Computed values

Q: What does r²SCAN give for O vacancy in ceria (CeO2) (Fm-3m) (remark: a lower state of v_O(0) may be missing; a lower state of v_O(+1) may be missing)?
A: The ε(+/0) − Ev is 2.18 eV.